DFT results

At the r2SCAN+SOC level, a neutral C interstitial in ScZr3Sn2 in P-4m2 (24-atom cell, from the pure elements) shows a formation energy E_f of -0.99 eV.

At the GAM level, a neutral copper antisite on the aluminum site in Heusler HfCu2Al in Fm-3m (relative to the pure elements, supercell of 32 atoms) shows a formation energy E_f of 0.62 eV.

At the PET-OMAD-S (machine-learned potential) level, a neutral zirconium antisite on the tantalum site in ZrTaIr6 in P4/mmm (relative to the pure elements, supercell of 32 atoms) shows a formation energy E_f of -0.14 eV.

At the LDA level, a neutral vacant tellurium site in Sc3Sb2Te in P6_3/mmc (relative to the pure elements, supercell of 48 atoms) (remark: doubtful: it includes the strain energy of another functional's geometry) shows a formation energy E_f of 4.41 eV.

According to TM, a neutral H interstitial in Ba2HgAsBi in Cc (30-atom cell, from the pure elements) (remark: doubtful: it includes the strain energy of another functional's geometry) has a formation energy E_f of 0.51 eV.

According to GGA-PBEsol, a neutral Rh vacancy in ScRh3B4 in P63/m (32-atom cell, from the pure elements) has a formation energy E_f of 3.63 eV.

According to vdW-DF-cx, a neutral F interstitial in Rb2OsF6 in Fm-3m (36-atom cell, from the pure elements) (remark: doubtful: it includes the strain energy of another functional's geometry) has a formation energy E_f of -1.53 eV.

According to SevenNet-0 (machine-learned potential), a neutral Fe vacancy (next to 3 Fe and 9 Pt) in Fe3Pt13 in Amm2 (32-atom cell, Fe-rich) has a formation energy E_f of 0.86 eV.

According to MS0, a neutral vacant palladium site in Sc3RuPd2 in P4/mmm (relative to the pure elements, supercell of 24 atoms) (remark: doubtful: it includes the strain energy of another functional's geometry) has a formation energy E_f of 2.38 eV.

At the r²SCAN level, a neutral Sb vacancy (site 1 of 3) in Ga8AsSb7 in P2 (32-atom cell, from the pure elements) (remark: doubtful) shows a formation energy E_f of 3.17 eV.

At the r2SCAN+SOC level, a neutral vacant nitrogen site in Ti4AuSbN2 in P-6m2 (relative to the pure elements, supercell of 32 atoms) shows a formation energy E_f of 4.04 eV.

At the r²SCAN level, the neutral oxygen interstitial in ordered AlAs0.2Sb0.8 in Imm2 (relative to the pure elements, supercell of 50 atoms) shows a formation energy E_f of -1.54 eV.

According to SG4, the neutral hydrogen interstitial in Si6Ge5Sn in P-4m2 (relative to the pure elements, supercell of 24 atoms) (remark: doubtful: it includes the strain energy of another functional's geometry) has a formation energy E_f of 1.20 eV.

According to vdW-DF3-opt2, a neutral tellurium antisite on the germanium site in Y3GeTe2 in P-3m1 (relative to the pure elements, supercell of 24 atoms) (remark: doubtful: it includes the strain energy of another functional's geometry) has a formation energy E_f of -0.74 eV.

At the GGA-PBEsol level, a neutral vacant zinc site (next to 2 Mo and 8 Zn) in Mo2Zn9Al3 in P-3m1 (relative to the pure elements, supercell of 42 atoms) shows a formation energy E_f of 1.19 eV.

At the GGA-PBEsol level, a neutral gold antisite on the silver site (next to 3 Ag, 6 Au and 3 In) in Au5Ag4In3 in Cm (relative to the pure elements, supercell of 36 atoms) shows a formation energy E_f of -0.03 eV.

According to GGA-PBEsol, a neutral vacant ruthenium site in RuAgO3 in Pmmm (relative to the pure elements, supercell of 30 atoms) (remark: doubtful) has a formation energy E_f of 3.31 eV.

At the vdW-DF-C09 level, a neutral Au vacancy in AuCu3 in Pmmm (32-atom cell, Au-rich) (remark: doubtful: it includes the strain energy of another functional's geometry) shows a formation energy E_f of 1.75 eV.

According to HSE, a neutral Au interstitial in Sr2Au3Zn4Al in P-4m2 (30-atom cell, from the pure elements) (remark: doubtful: it includes the strain energy of another functional's geometry) has a formation energy E_f of 0.76 eV.

At the HSE level, a neutral vacant nickel site (site 2 of 3) in PtNi5Al6 in Cmmm (relative to the pure elements, supercell of 36 atoms) (remark: doubtful: it includes the strain energy of another functional's geometry) shows a formation energy E_f of 1.17 eV.

According to r2SCAN+D4, the neutral vacancy in As in P-3m1 (relative to the pure elements, supercell of 36 atoms) has a formation energy E_f of 1.86 eV.

According to PET-MAD-S 1.6 (machine-learned potential), a neutral vacant mercury site (site 2 of 3) in Hg3Zn3SeTe5 in Pm (relative to the pure elements, supercell of 24 atoms) has a formation energy E_f of 1.51 eV.

At the r²SCAN level, the neutral xenon interstitial in W2N in P6_3/mmc (in the tungsten-rich limit, using a cell of 24 atoms) (remark: doubtful) shows a formation energy E_f of 18.20 eV.

According to optPBE-vdW, a neutral antimony self-interstitial in InSb5Te9 in P1 (relative to the pure elements, supercell of 30 atoms) (remark: doubtful: it includes the strain energy of another functional's geometry) has a formation energy E_f of 2.10 eV.